compound, symmetry, case, functional, result
rhombohedral Zn2SnSiO6, "R3, #146", under biaxial strain of +2% in the (11-20) plane, r2SCAN meta-GGA, lattice constant c 13.52 Å; density 6.155 g/cm^3; average nearest-neighbor distance ⟨dNN⟩ 1.871 Å; shortest Sn nearest-neighbour distance 2.035 Å; first-shell Sn bond distance (max.) 2.152 Å; (11-20) out-of-plane strain -1.530 %
trigonal TaVCN, "P3m1, #156", under biaxial strain of +1.5% in the (10-10) plane, DFT (PBEsol), lattice constant c 5.570 Å; density 10.59 g/cm^3; average nearest-neighbor distance ⟨dNN⟩ 2.133 Å; shortest N nearest-neighbour distance 2.124 Å; first-shell N bond distance (max.) 2.224 Å; (10-10) out-of-plane strain -0.894 %